Simulation summary

Task: estimate the MS2 result for Bi4AsO4Br (C2/m, #12) (uniaxial strain ε = -3% along [100]) (remark: doubtful: the gap is so narrow that the bands may be crossed or inverted).
Answer: theoretical band gap 0.10 eV

Task: estimate the GGA-PBE result for MnCo2Ni (Pmma, #51) (uniaxial strain ε = +1% along [010]).
Answer: longest distance from Mn to its first shell of neighbours 2.526 Å and mean transverse strain -0.245 %